First-principles data

Formula; Symmetry; Functional; Volume per atom [Å^3/atom]
I₅In₄Tl; Immm; PET-MAD-S 1.6 (machine-learned potential); 42.2